Simulation summary

zinc-blende GaSb (F-43m), In on Ga's site
functional: DD-RSH-CAM
only stable charge state q: 0.00 e

hydroxylated (1̄11) surface of monoclinic HfO₂ with 2.3 terminal and 2.3 bridging OH groups per nm², Cl atom (bonded to Hf of the surface) of reacted HfCl4 (split into Cl3Hf (on Hf and O) and Cl (on Hf)), surface coverage 0.76 nm⁻²
functional: HSE06 ΔSCF on r2SCAN+rVV10 geometries
remark: not checked against measurements; other products may be lower
E_B(Cl 2p3/2) − E_B(Cl 2p3/2, Cl bonded to Hf in HfCl₄ gas): -3.62 eV

amorphous InGaZnO4, O atom (bonded to 1 In, 1 Ga and 1 Zn; 2.87 Å from the defect) at an O vacancy holding one H (charge -1; as H on metal; the missing O was bonded to 3 In and 1 Ga; nearest metals In at 1.6 Å, In at 1.8 Å, In at 2.2 Å, Zn at 3.5 Å and Ga at 3.6 Å)
functional: HSE06 on r2SCAN geometries
remark: such values missed their lab check; a learned potential made the glass; metals trap two of the electrons, and in HSE06 such forms are almost never as stable as charge +1
¹⁷O C_Q: 4.10 MHz

TiN(100) (clean surface), F atom (in C4F6; bonded to C, and to Ti of the surface; one of 2 alike) of reacted octafluorocyclobutane (split into C4F6 (on Ti) and 2 × F (on Ti)), surface coverage 0.86 nm⁻²
functional: PBEsol ΔSCF on r2SCAN+rVV10 geometries
remark: its lab check passed, but had no case like this; other products may be lower
binding energy E_b of the fluorine 1s level with respect to the Fermi energy after calibration to one experimental line: 688.35 eV

amorphous In-Ga-Zn-O (In:Ga:Zn = 10:1:1), Ga atom (bonded to 4 O; 3.90 Å from the defect) at interstitial H (charge +1; as a hydroxyl; nearest metals In at 2.5 Å, In at 2.6 Å, Zn at 2.8 Å, In at 3.1 Å and Ga at 3.3 Å)
functional: r2SCAN meta-GGA
remark: not checked against measurements; a learned potential made the glass; without the cell's charged background, about 0.2 eV higher per unit of positive charge; with the core hole its sign may differ
initial-state Ga 1s core-level binding energy shift relative to the Ga average in the defect-free film: 0.45 eV
ΔE_B(Ga 1s, initial state) with respect to the same site in the defect-free cell: 0.01 eV

gas-phase dissociative ionization e⁻ + TaCl5(NMe3) → TaCl4(NMe3)⁺ + Cl + 2 e⁻
functional: r2SCAN-D4//ωB97X-D3(BJ)
remark: not checked against measurements
thermochemical onset at 0 K: 10.03 eV

hexagonal gallium nitride (P6₃mc), Ga-site Ni at an a+c mixed threading dislocation (TMD), 1/3⟨11-23⟩(11̄00) slip system, dislocation line along [0001], lowest-energy core configuration found, 1 defect per 10.4 Å of dislocation length
functional: r2SCAN meta-GGA
remark: this method missed its lab check in Si; may not be converged with the cell's size
defect–dislocation interaction energy at defect charge q = 0, with attraction counted as positive: 1.51 eV
defect–dislocation interaction energy at defect charge q = -1, with attraction counted as positive: 1.56 eV

protonolysis reaction SiH₂Cl₂(g) + HCOOH(g) → SiHCl₂OCHO(g) + H₂(g)
functional: PBE0-D3(BJ)//ωB97X-D3(BJ)
remark: the same calculation in ωB97M-V missed its lab check on activation energies
Δ‡H at 298 K (singlet PES, referenced to separated reactants): 75.8 kJ mol⁻¹

reaction MoH2Cp2(g) + 10 O2(g) → Mo(s) + 10 CO2(g) + 6 H2(g)
functional: RPBE//rev-vdW-DF2
remark: this method missed its lab check, putting depositions too far uphill
ΔE_rxn (electronic): -40.15 eV
free energy of reaction, ΔG_r, at 200 °C and a partial pressure of 1 bar for each gas: -43.39 eV
free energy of reaction, ΔG_r, at 300 °C and a partial pressure of 1 bar for each gas: -43.94 eV
free energy of reaction, ΔG_r, at 400 °C and a partial pressure of 1 bar for each gas: -44.52 eV

bare wurtzite ZnO(10-10), ordered monolayer of the thiol C18H38S (R-SH → RS* + H*, R = octadecyl, H* on a surface anion), 2.98 molecules/nm², 1 per cell
functional: rev-vdW-DF2
remark: not checked against measurements
reaction energy per molecule relative to the uncoated surface and gas-phase molecules (negative = favorable): -3.32 eV
ΔE_rxn per unit area (vs uncoated surface + gas, negative if exothermic): -9.9 eV/nm²

wurtzite-structure Al₀.₇₅Sc₀.₂₅N with 12.5% of its cation sites occupied by B, unstressed, disorder represented by a single Al₃₀Sc₁₂B₆N₄₈ quasirandom cell
functional: DFT-LDA
remark: the same calculation in r2SCAN+rVV10 missed its lab check
kt2 (electromechanical coupling): 26.4 %

bixbyite scandium oxide, substitutional boron on the scandium site (B_{Sc}), 24d Wyckoff site with 6 oxygen neighbors, average site–O distance 2.12 Å
functional: DD-RSH-CAM
remark: the carriers may be the host's own; a charge may not be stable
most positive stable charge state: 4 e

amorphous In-Ga-Zn-O (In:Ga:Zn = 1:3:6), O atom (bonded to 1 In, 1 Ga and 2 Zn; 2.56 Å from the defect) at an O vacancy holding one H (charge -1; as H on metal; the missing O was bonded to 1 Ga and 2 Zn; nearest metals Ga at 1.5 Å, Zn at 1.7 Å, Zn at 1.8 Å, Zn at 2.7 Å and Ga at 3.3 Å)
functional: r2SCAN meta-GGA
remark: not checked against measurements; a learned potential made the glass; metals trap two of the electrons, and in HSE06 such forms are almost never as stable as charge +1; without the cell's charged background, about 0.2 eV higher per unit of positive charge; with the core hole its sign may differ
initial-state O 1s core-level binding energy shift relative to the O average in the defect-free film: 0.16 eV
ΔE_B(O 1s, initial state) with respect to the same site in the defect-free cell: -0.40 eV

(2×2)-O/Ru(0001) (0.25 ML, hcp hollow), surface Ru atom (bonded to O and 9 Ru, and to Cl of the adsorbate; 1.1 Å below the adsorbate-free surface's top heavy atom; one of 3 alike) beside reacted ClF3 (split into Cl (on Ru) and 3 × F (on Ru)), surface coverage 0.99 nm⁻²
functional: r2SCAN ΔSCF on r2SCAN+rVV10 geometries
remark: its lab check passed, but had no case like this; other products may be lower
binding energy E_b of the ruthenium 3d5/2 level with respect to the Fermi energy after calibration to one experimental line: 280.22 eV
Ru 3d5/2 binding energy shift relative to the substrate peak: 0.22 eV
initial-state Ru 3d5/2 chemical shift referenced to the substrate signal: 0.27 eV
final-state component of the Ru 3d5/2 CLS (referenced to the substrate line): -0.05 eV

tetragonal LaPd₂Sb₂ (P4/nmm), relaxed using the r2SCAN functional
functional: r2SCAN with spin–orbit coupling + Boltzmann transport with a constant relaxation time
remark: the same calculation in r2SCAN missed its lab check on Hall coefficients for a constant mean free path
low-field ordinary Hall constant at 295 K for a field applied along the a direction (positive if hole-like): 6.69 ×10⁻¹⁰ m³/C
295 K low-field ordinary Hall coefficient (B along c, electrons negative, holes positive): -1.95 ×10⁻¹⁰ m³/C
ordinary Hall effect (OHE) coefficient averaged over orientations at 295 K (weak field, negative for electrons): 3.81 ×10⁻¹⁰ m³/C

hydroxylated α-Al2O3(0001), with 15.3 bridging OH per nm², C atom (in C2H5Zn; bonded to 2 H, C and Zn) of the adsorbed product of the step O-H* + ZnEt2 → O-ZnEt* + C2H6, coverage 0.73 per nm²
functional: HSE06 ΔSCF on r2SCAN+rVV10 geometries
remark: its lab check passed, but had no case like this; the product may have lower forms
C 1s BE (vs. E_vac of the adsorbate-free surface, one-point calibration to experiment): 287.94 eV

low quartz (silica), substitutional arsenic on the silicon site (As_{Si}), charge state +1
functional: r2SCAN meta-GGA
q_Bader(O) averaged over 4 atoms 1.7 Å from the defect center: -1.32 e
q_Bader(Si) averaged over 4 atoms 3.1 Å from the defect center: 3.23 e
q_Bader(O) averaged over 4 atoms 3.5 Å from the defect center: -1.61 e
q_Bader(O) averaged over 2 atoms 3.6 Å from the defect center: -1.62 e
net Bader charge of one oxygen atom located 3.9 Å from the centre of the defect: -1.61 e

scission of SiCl₃CH₃* into SiCl₂CH₃* and Cl* on the (011) face of PtSi terminated by Si (axes b < a < c)
functional: harmonic transition-state theory on optB88-vdW//rev-vdW-DF2
remark: the same calculation in rev-vdW-DF2 missed its lab check on barriers
log10 of the forward rate constant in s⁻¹ at 200 °C: 4.5
log10 of the forward rate constant in s⁻¹ at 300 °C: 5.9
log10 of the forward rate constant in s⁻¹ at 400 °C: 6.8
log₁₀(k_−1/s⁻¹), reverse step, per site with θ = 1 for each reacting adsorbate, T = 300 °C: -5.6
reactive sticking coefficient at 300 °C (log10): -6.0

gaseous HfF3, name: hafnium trifluoride
functional: binary-encounter-Bethe (BEB) theory on Hartree-Fock orbitals with an ωB97M-V threshold
remark: not checked against measurements; Hartree-Fock's electronic state may differ from DFT's
electron-impact total ionization cross section (TICS) at 10 eV: 0.206 Å²
electron-impact total ionization cross section (TICS) at 12 eV: 0.441 Å²
electron-impact total ionization cross section (TICS) at 15 eV: 0.722 Å²
electron-impact total ionization cross section (TICS) at 20 eV: 1.45 Å²
electron-impact total ionization cross section (TICS) at 30 eV: 3.33 Å²
electron-impact total ionization cross section (TICS) at 50 eV: 5.20 Å²

CF₂/Cu(100), clean surface, molecular adsorption, coverage 0.99 nm⁻²
functional: r2SCAN+rVV10
surface deformation energy: 0.08 eV
deformation energy of the adsorbate: 0.07 eV
interaction energy between the deformed adsorbate and the deformed surface: -2.06 eV
change in nonlocal dispersion energy on adsorption: -0.20 eV
ZPE change on adsorption: 0.05 eV
largest harmonic wavenumber of the adsorbed species: 1052 cm⁻¹

Bi-substituted m-phase Hf₀.₅Zr₀.₅O₂ (P21/c) with a Bi cation fraction of 18.8% and a compensating O-vacancy fraction of 4.69%, unstressed, disorder represented by a single Hf₁₃Zr₁₃Bi₆O₆₁ quasirandom cell
functional: HSE06 hybrid DFT
remark: not checked against measurements
shortest lattice parameter of the pseudocubic cell: 5.207 Å
b_pc (a_pc ≤ b_pc ≤ c_pc): 5.248 Å
maximum pseudocubic lattice parameter: 5.414 Å

O diffusion along the coincidence interface of Mo(110) with Ta-terminated WC-type TaN(0001), 15:14 supercell match, relative rotation 0.4°, with the strain (1.4% and -0.7%) applied to TaN
functional: RPBE
remark: the same calculation in r2SCAN missed its lab check; an idealized interface
activation energy for diffusion along [1̄11] (including any defect formation energy): 1.92 eV
activation energy for diffusion along [11̄2] (including any defect formation energy): 1.54 eV

3C-silicon carbide, substitutional hafnium on the carbon site (Hf_{C})
functional: G0W0 from r2SCAN + r2SCAN relaxation energies
remark: spin-orbit coupling matters here, and is left out; less sure for a partly filled d or f shell; a charge may not be stable; an unsure finite-size correction; not converged with the cell's size; not checked against measurements
ε(3+/4+) − E_v: 0.05 eV

porous OSG (SiCOH) with CH3/Si = 2/3 (Si₂₇C₁₈O₄₅H₅₄ cell), reaction Si-CH3 + H2 → Si-H + CH4 of one molecule with one Si-CH3 bond, at one 1.83 Å bond picked for a low product, with the attacked Si bonded to 3 O and 1 C, and the leaving C to 3 H and 1 Si at angles of 110°, 110° and 111° to the bond, in the product
functional: r2SCAN+rVV10
remark: the glass is a bond-switching model
Bader charge on Si at the site of attack: 3.13 e
Bader charge q of the attacking H from the incoming molecule: -0.66 e

GaNb4S8 (F-43m), r2SCAN structure
functional: HSE06 hybrid DFT
average Fermi velocity: 2.05 ×10⁵ m/s

amorphous In-Ga-Zn-O (In:Ga:Zn = 5:1:6), Zn atom (neighbours O at 1.95, 1.96, 1.99 and 2.00 Å; nearest metal Zn at 3.04 Å; 2.65 Å from the defect) at interstitial H (charge 0; as H on metal; nearest metals Ga at 1.8 Å, Zn at 2.6 Å, Zn at 2.7 Å, Ga at 2.7 Å and In at 3.1 Å)
functional: r2SCAN meta-GGA
remark: a learned potential made the glass; this form is never the stable one in HSE06
integrated s spin density within the atom's PAW sphere: -0.002 electrons
l = 1 projected spin population in the atom's PAW augmentation sphere: -0.002 electrons
d-projected spin population within the atomic PAW sphere: 0.001 electrons

gas-phase reaction V(OMe)4 → V(OMe)3 + OMe
functional: a collision-limit estimate on ωB97M(2)//PBE0-D3(BJ)
remark: not checked against measurements
common logarithm of an upper bound on the high-pressure-limit rate constant in s⁻¹ at 200 °C: -19.6
common logarithm of an upper bound on the high-pressure-limit rate constant in s⁻¹ at 300 °C: -12.8
common logarithm of an upper bound on the high-pressure-limit rate constant in s⁻¹ at 400 °C: -8.0

the gas-phase dissociation SnH2Et → SnH2 + C2H5
functional: B2GP-PLYP-D3(BJ)//ωB97X-D3(BJ)
remark: not checked against measurements
D_0: 1.52 eV

the gas-phase dissociation AlMeBr⁺ → AlBr⁺ + CH3
functional: ωB97M-V//ωB97X-D3(BJ)
remark: not checked against measurements
ΔE_diss(0 K): 3.70 eV

Ni(CH₃N(CH₃)CH₂CHN(CH₃)CH₃)* → Ni* + CH₃N(CH₃)CH₂CHN(CH₃)CH₃* on NiAl(110) (mixed Al/Ni termination)
functional: rev-vdW-DF2
remark: this method puts whole depositions too far uphill
energy change of the surface reaction, each species adsorbed on its own: 0.43 eV

β-silicon nitride (P6₃/m), substitutional osmium on the silicon site (Os_{Si}), net magnetization 0 μB (q = 0), 1 μB (q = -1)
functional: HSE06 hybrid DFT
offset ΔQ of the potential energy curve minima for charge states 0 and -1: 2.09 amu^½ Å
largest atom displacement on changing charge state, 0/-1: 0.15 Å

gas-phase reaction AlMe2(SMe) → AlMe2 + SMe
functional: r2SCAN-D4//PBE0-D3(BJ)
remark: not checked against measurements
BDE_298: 367.3 kJ mol⁻¹